Calculated properties

Formula, System, Method, Remark, Result
"Ti,C-codoped wurtzite Al0.75Sc0.25N with 8.33% of the cation sites occupied by Ti and 8.33% of the anion sites by C", "fully relaxed, one Al32Sc12Ti4C4N44 SQS, uniform switching through the layered hexagonal (P6_3/mmc) structure", DFT (LDA), the same calculation in r2SCAN+rVV10 missed its lab check; real films switch at far lower fields, "intrinsic E_c from the steepest slope of the path (forward) 8.7 MV/cm; intrinsic coercive field from the maximum slope of the switching path, backward 5.7 MV/cm"
amorphous oxide with a metal composition of In:Ga:Zn = 1:4:1, "O atom (bonded to 2 Ga and 1 Zn; to 1 In, 1 Ga and 1 Zn without the defect; 2.60 Å from the defect) at interstitial H (charge -1; as H on metal; nearest metals Zn at 1.8 Å, In at 1.9 Å, Ga at 2.9 Å, Zn at 2.9 Å and In at 3.1 Å)", LAK on r2SCAN geometries, "such values missed their lab check; a learned potential made the glass; usually not the lowest form at this charge; the sign means little, as η is near 1", ¹⁷O C_Q 4.59 MHz